First-principles data

1. gallium-doped SiGe (F-43m) with a dopant concentration of 7.3×10²⁰ atoms/cm³ (3.12% of the silicon replaced), ordered alloy supercell, periodic charge-neutral doping, pristine r2SCAN lattice constants, SOC not included: r²SCAN (remark: the same calculation in HSE06 missed its lab check) optical effective mass of holes m*_opt 0.318 m_0, unscreened Drude plasma energy 1.78 eV
2. BaOs4Sb12 (space group Im-3), r2SCAN structure: PBEsol + Boltzmann transport with a constant relaxation time (remark: the same calculation in r2SCAN missed its lab check on Hall coefficients for a constant mean free path) ordinary R_H (295 K, B → 0) 2.46 ×10⁻¹⁰ m³/C
3. Si-terminated NbSi2(10-12) slab with adsorbed cyclo[CH2CH2CHCHCH]: rev-vdW-DF2 shortest C–Nb bond length between adsorbate and surface 2.26 Å, shortest C–Si bond length between adsorbate and surface 1.91 Å, longest C-C bond length in the adsorbate 1.57 Å
4. the reaction Pt(acac)* → Pt* + acac* on Si-terminated PtSi(011) (axes b < a < c), acac: acetylacetonate: RPBE//rev-vdW-DF2 forward barrier E_a,fwd, referenced to the adsorbed reactant 0.52 eV